Task: estimate the PET-MAD-S 1.6 (machine-learned potential) result for Rb2ZnHgF6 (space group Fm-3m).
Answer: softest optical mode frequency at q = 0 (negative if unstable) 49.55 cm-1

Q: What does optB88-vdW give for W2Re2S3Te5 (space group P3m1)?
A: The magnetization M is 0.02 Bohr magnetons per atom.

Q: What does DFT (PBEsol) give for monoclinic In2Ga2GeO8 (space group No. 12) (-3% equibiaxial strain in (001), other strain components zero)?
A: The calculated direct band gap is 2.149 eV.

Task: estimate the DFT (PBEsol) result for monoclinic ordered CdSn0.5Ge0.5P1.5As0.5 (space group No. 7).
Answer: ΔE vs. P1 order 42.47 meV per atom